DFT results

| compound | symmetry | case | method | result |
|---|---|---|---|---|
| Cd3S2Se | Cm | -1.5% biaxial strain in the (100) plane | DFT (PBEsol) | directional harmonic mean hole mass ⟨1/m_h*⟩⁻¹ 0.260 mₑ; total energy per atom referenced to zero strain 2.753 meV atom⁻¹; mean in-plane stress σ_∥ (positive = tensile) -1.011 GPa |
| RhCo7 | C2/m | -1% uniaxial strain along [001] | DFT (PBEsol) | average volume per atom 10.9 Å³ per atom |